With PBEsol, we obtain for Ga₂AlAs₂Sb (P3m1, no. 156) a c44 of 28.28 GPa, an isotropic Poisson ratio (VRH) of 0.272, a H_V (empirical estimate) of 5.104 GPa, a longitudinal sound velocity v_l (polycrystalline) of 4.707 km s⁻¹, a transverse elastic wave velocity in the polycrystal of 2.635 km s⁻¹ and a θ_D from elastic constants of 299.0 K.
With SevenNet-0 (machine-learned potential), we obtain for Ti₄CoAu (P4/mmm, no. 123) a c44 of 39.88 GPa, an isotropic Poisson ratio (VRH) of 0.410, a longitudinal sound velocity v_l (polycrystalline) of 4.934 km s⁻¹, a transverse elastic wave velocity in the polycrystal of 1.929 km s⁻¹ and a θ_D from elastic constants of 260.2 K.
With SevenNet-l3i5 (machine-learned potential), we obtain for AgBiOSe (P4/nmm, no. 129) a c44 of 11.56 GPa, an isotropic Poisson ratio (VRH) of 0.367, a longitudinal sound velocity v_l (polycrystalline) of 3.344 km s⁻¹, a transverse elastic wave velocity in the polycrystal of 1.533 km s⁻¹ and a θ_D from elastic constants of 191.0 K.
Calculations on Sc₅PdSn₄ (P4/mmm, no. 123) with PET-OMAD-S (machine-learned potential) yield a c44 of 36.24 GPa, an isotropic Poisson ratio (VRH) of 0.330, a longitudinal sound velocity v_l (polycrystalline) of 4.202 km s⁻¹, a transverse elastic wave velocity in the polycrystal of 2.116 km s⁻¹ and a θ_D from elastic constants of 256.2 K.
Calculations on Rh₃Ru₅ (I4̄m2, no. 119) with PET-OMAD-S (machine-learned potential) yield a c44 of 227.0 GPa, an isotropic Poisson ratio (VRH) of 0.229, a longitudinal sound velocity v_l (polycrystalline) of 6.734 km s⁻¹, a transverse elastic wave velocity in the polycrystal of 3.992 km s⁻¹ and a θ_D from elastic constants of 554.3 K.
Calculations on Zn2HfPbO6 (R3) with SevenNet-0 (machine-learned potential) yield a c44 of 45.20 GPa, an isotropic Poisson ratio (VRH) of 0.336, a longitudinal sound velocity v_l (polycrystalline) of 5.052 km s⁻¹, a transverse elastic wave velocity in the polycrystal of 2.514 km s⁻¹ and a θ_D from elastic constants of 363.3 K.
Calculations on MnFePd₂ (I4/mmm, no. 139) (same cell size and shape as TiFePd₂) with SevenNet-l3i5 (machine-learned potential) yield a c44 of 52.36 GPa, an isotropic Poisson ratio (VRH) of 0.352, a longitudinal sound velocity v_l (polycrystalline) of 4.244 km s⁻¹, a transverse elastic wave velocity in the polycrystal of 2.030 km s⁻¹ and a θ_D from elastic constants of 279.7 K.
Calculations on IrCo8 (I4/mmm) with PET-OMat-S (machine-learned potential) yield a c44 of 139.3 GPa, an isotropic Poisson ratio (VRH) of 0.256, a longitudinal sound velocity v_l (polycrystalline) of 5.213 km s⁻¹, a transverse elastic wave velocity in the polycrystal of 2.984 km s⁻¹ and a θ_D from elastic constants of 439.3 K.
With HSE06, we obtain for TaFeNi₂ (P4/mmm, no. 123) (remark: doubtful: the cell isn't fully relaxed) a c44 of 116.3 GPa and a largest on-site spin moment of 2.748 Bohr magnetons.
Calculations on MgMn₆Se₅Te₂ (R3m, no. 160) with PET-OMat-S (machine-learned potential) yield a c44 of 10.97 GPa, an isotropic Poisson ratio (VRH) of 0.360, a longitudinal sound velocity v_l (polycrystalline) of 3.737 km s⁻¹, a transverse elastic wave velocity in the polycrystal of 1.746 km s⁻¹ and a θ_D from elastic constants of 193.1 K.
With MACE-MPA-0 (machine-learned potential), we obtain for Au7Ag2 (P-31m) a c44 of 19.61 GPa, an isotropic Poisson ratio (VRH) of 0.412, a longitudinal sound velocity v_l (polycrystalline) of 3.032 km s⁻¹, a transverse elastic wave velocity in the polycrystal of 1.173 km s⁻¹ and a θ_D from elastic constants of 151.0 K.
Calculations on Mg₂NiCu₃ (R3̄m, no. 166) with PET-OMat-S (machine-learned potential) yield a c44 of 40.17 GPa, an isotropic Poisson ratio (VRH) of 0.305, a longitudinal sound velocity v_l (polycrystalline) of 5.216 km s⁻¹, a transverse elastic wave velocity in the polycrystal of 2.761 km s⁻¹ and a θ_D from elastic constants of 380.9 K.